[Hf(C₃H₆NO₂)(OH)₃(H₂O)] in aqueous solution (octahedral, singlet, ligand bound by 1 amine N and 1 carboxyl O; ligand, in any protonation state: L-alaninate) was studied in ωB97M-V/SMD//B3LYP-D4 with 12 explicit outer waters, where its total IAO charge on the outer water molecules equals -0.02 e.

aqueous [CuF3]²⁻ (T-shaped, singlet) was studied in ωB97M-V/SMD//B3LYP-D4 with 12 explicit outer waters (remark: a species may have a lower form), where its total IAO charge on the outer water molecules equals -0.63 e.

Within ωB97M-V/SMD//B3LYP-D4 with 12 explicit outer waters, [Ti(H₂PO₂)(OH)₃(H₂O)₂] in aqueous solution (octahedral, singlet, ligand bound by 1 O; ligand, in any protonation state: hypophosphite) is found to have a total IAO charge on the outer water molecules of 0.06 e.

Within ωB97M-V/SMD//B3LYP-D4 with 12 explicit outer waters, the [Cu(C₂H₄N₄)(OH)(H₂O)₃]⁺ cation in water (square pyramidal, doublet, ligand bound by 1 ring N, protonated at ring N; ligand, in any protonation state: 3-amino-1,2,4-triazole) is found to have a total IAO charge on the outer water molecules of 0.11 e.

[Ca(C₂O₄)(H₂O)₆] in aqueous solution (dodecahedral, singlet, ligand bound by 2 carboxyl O; ligand, in any protonation state: oxalate) was studied in ωB97M-V/SMD//B3LYP-D4 with 12 explicit outer waters, where its total IAO charge on the outer water molecules equals 0.05 e.

Within ωB97M-V/SMD//B3LYP-D4 with 12 explicit outer waters, [Au(C₂O₄)(OH)(H₂O)] in aqueous solution (square planar, singlet, ligand bound by 2 carboxyl O; ligand, in any protonation state: oxalate) is found to have a total IAO charge on the outer water molecules of 0.20 e.

the [Zn(HSO₄)(H₂O)₅]⁺ cation in water (octahedral, singlet, ligand bound by 1 sulfuryl O, protonated at sulfuryl O; ligand, in any protonation state: sulfate) was studied in ωB97M-V/SMD//B3LYP-D4 with 12 explicit outer waters, where its total IAO charge on the outer water molecules equals 0.47 e.

Within ωB97M-V/SMD//B3LYP-D4 with 12 explicit outer waters, [PtCl₃(OH)₂(H₂O)]⁻(aq) (singlet octahedral complex) (remark: a species may have a lower form) is found to have a total IAO charge on the outer water molecules of -0.14 e.